Simulation summary

## Tl₃HgIr₄ [#123]
SCAN+rVV10 results
formation energy from the elements: 0.76 eV atom⁻¹

## nitrogen [#194], +1% biaxial strain parallel to (0001)
TASK results
remark: doubtful
harmonic mean of the directional hole effective masses: 3.431 m₀

## Co₈InGeAl₆ [#69]
DFT (PBEsol) results
magnetization M: 0.10 μ_B/atom

## Sn₂TiSe₆ [#148]
OFR2 results
N(E) within ~0.2 eV of EF: 0.257 states/eV per atom

## La3Sn4Ge2 [C2/m]
MACE-MPA-0 (machine-learned potential) results
min. optical phonon freq. at Γ (imag. as negative): 45.67 cm⁻¹

## B₄NPAs₂ [#115]
MACE-MPA-0 (machine-learned potential) results
remark: doubtful: it relaxed to a cell whose proportions differ from the given one's by over 8%
Hill shear modulus: 90.94 GPa
aggregate Young's modulus Y (VRH): 232.3 GPa
stiffness matrix element C11: 270.8 GPa
stiffness matrix element C12: 72.92 GPa
stiffness matrix element C13: 146.3 GPa
stiffness matrix element C33: 332.8 GPa

## Al₄NiMoRu₂ [#99]
LAK results
remark: doubtful: it includes the strain energy of another functional's geometry
formation energy from the elements: -0.56 eV atom⁻¹

## In₂Pd₄GdMg [#166]
DFT (r2SCAN) results
N(E) within ~0.2 eV of EF: 0.366 states/eV per atom
near-EF spin polarization: 4.68 %
max. atomic spin moment ms: 6.823 μB

## CrLa₂MgO₆ [#148]
PBEsol+DMFT results
largest screened d-shell local moment in the paramagnetic phase: 1.943 μB
maximum instantaneous local moment of a d shell: 2.285 μB

## Cu₁₂MoCr₂ [#87]
DFT (PBEsol) results
mass density: 8.884 g/cm³
average nearest-neighbor distance ⟨dNN⟩: 2.546 Å
cell length a: 5.737 Å
cell parameter along the c axis: 10.93 Å
average distance from the Cu site to its 12 nearest neighbors: 2.568 Å

## RuKRb₂F₆ [#225]
DFT (r2SCAN) results
magnetization M: 0.10 μ_B/atom

## Ag3In2Sn3 [R-3m]
DFT (r2SCAN) results
formation energy from the elements: 0.13 eV atom⁻¹

## TaVSiC₃ [#156], +0.5% uniaxial deformation along [11̄00]
optB88-vdW results
calculated VBM–CBM gap: 0.00 eV

## B3Sb2As [P3m1]
DFT (r2SCAN) results
mass density: 5.814 g/cm³
average nearest-neighbor distance ⟨dNN⟩: 2.168 Å
cell length a: 3.615 Å
cell parameter along the c axis: 8.854 Å
average distance from the Sb site to its 4 nearest neighbors: 2.243 Å

## PdKCsSi₂ [#187]
DFT (LDA) results
remark: without LO-TO splitting
top zone-centre optical mode: 667 cm⁻¹

## NiRbO₆I [#149], pressurized to 6 GPa
TASK results
remark: doubtful
harmonic mean of the directional hole effective masses: 3.700 m₀